ionization of [Ni(NH2OH)(H2O)5]²⁺ in water to H⁺ and the conjugate base [Ni(NH2OH)(OH)(H2O)4]⁺, ligand, in any protonation state: hydroxylamine by ωB97M-V/SMD//B3LYP-D4 with 12 explicit outer waters (remark: this method missed its lab check; the method's mean absolute error on like measurements is 1.6 log units) → acid ionization constant (pK_a) at 25 °C 6.9, standard Gibbs energy of reaction (ΔrG°) at 25 °C 39.4 kJ mol⁻¹
a-InGaZnO4, initially bare, after adding HCl at 6.0 nm⁻², recoil ejection of Cl from the surface, kick along the outward normal to the Cl atom, which has 1 Cl-Zn bond to the surface and lies 0.59 Å below the highest atom, 1.16 nm² cell at 0 K by r2SCAN+rVV10 on r2SCAN geometries (remark: not checked against measurements; a learned potential made the glass) → vertical dissociation energy for removing a neutral chlorine atom at fixed geometry 4.84 eV
vacancy-compensated Tm-doped Hf0.5Zr0.5O2 (monoclinic, P21/c) with 12.5% Tm on cation sites and 3.12% vacancies on O sites, stress-free, one quasi-random Hf14Zr14Tm4O62 cell by HSE06 on r2SCAN+rVV10 geometries (remark: not checked against measurements) → energy above the polar orthorhombic phase (Pca2_1) -41.4 meV per formula unit
Co (space group P63/mmc), C migration by the interstitial mechanism, ferromagnetic by PBEsol on rescaled RPBE geometries (remark: the same calculation in RPBE missed its lab check on diffusivities) → migration energy Em within the (001) plane excluding ZPE 1.42 eV, ΔEm for in-plane diffusion in (001), incl. RPBE ZPE 1.38 eV
bare (110) face of GaAs, N atom (bonded to 2 C and Zr; one of 2 alike) of intact adsorbed ZrCp(NMe2)3, coverage 0.74 per nm² by PBEsol ΔSCF on r2SCAN+rVV10 geometries (remark: its lab check passed, but had no case like this) → N 1s BE (vs. E_vac of the adsorbate-free surface, one-point calibration to experiment) 403.03 eV
anatase TiO2 (space group I41/amd), Mn on Ti's site, charge -2, spin 5/2, about D2d symmetry, nucleus: Mn with 6 O at 2.05 to 2.19 Å, part of the defect and with the most spin by r2SCAN on HSE06 geometries (remark: not checked against measurements) → ⁵⁵Mn quadrupole coupling constant CQ 14.4 MHz
amorphous In-Ga-O with In:Ga = 3:1, Ga atom (bonded to 5 O at 1.86 to 2.00 Å), defect-free, quenched sample 6 by LAK on r2SCAN geometries (remark: such values missed their lab check; a learned potential made the glass; the sign means little, as η is near 1) → C_Q (e²qQ/h) of ⁷¹Ga -21.4 MHz
gaseous NbCl5(thf), name: pentachloro(tetrahydrofuran)niobium by binary-encounter-Bethe (BEB) theory on Hartree-Fock orbitals with an ωB97M-V threshold (remark: not checked against measurements) → peak electron-impact total ionization cross section (TICS) 29.2 Å², peak position of the electron-impact ionization cross section 76 eV